Computed values

| Compound | Space group | Functional | Result |
|---|---|---|---|
| β-lithium gallate | - | r²SCAN | CB to CB+1 separation ΔE at the CBM k-point 3.42 eV; smallest energy separation to the next band among states near the valence band maximum 0.01 eV; minimum eigenvalue of the hole effective-mass tensor 0.94 m_0; m_h* along the heaviest direction 4.25 m_0; depth of the highest opposite-spin valence state below the valence band maximum 0.00 eV; energy separation between the highest and second-highest valence bands at the VBM k-point 0.09 eV |
| tetragonal Ba3Y2O6 | I4/mmm | a calculation of effective masses (r²SCAN on HSE06's structure, without spin-orbit coupling) | CB to CB+1 separation ΔE at the CBM k-point 1.98 eV; smallest energy separation to the next band among states near the valence band maximum 0.04 eV; minimum eigenvalue of the hole effective-mass tensor 1.13 m_0; depth of the highest opposite-spin valence state below the valence band maximum 0.00 eV; energy separation between the highest and second-highest valence bands at the VBM k-point 0.11 eV |